First-principles data

Meep, on r2SCAN with the gap of HSE06 run on antiperovskite Mg3BiN finished: extinction ratio of the wire-grid polariser at a wavelength of 365 nm = 50.2 dB, pass-axis transmittance of the wire grid at 365 nm = 56 %
r2SCAN run on Ba2OsO6 (space group No. 225) finished: volume per atom = 15.4 Å³/atom
isotropic Eliashberg theory in r2SCAN run on tetragonal Nb4N3 finished: superconducting transition temperature from isotropic Eliashberg theory = 10.5 K [observed: Nb4N3 (tetragonal, I4/mmm): superconducting temperature 7.2 K]
r2SCAN run on Cu2BeSiO4 (space group No. 7) finished: total magnetic moment per atom = 0.00 μ_B/atom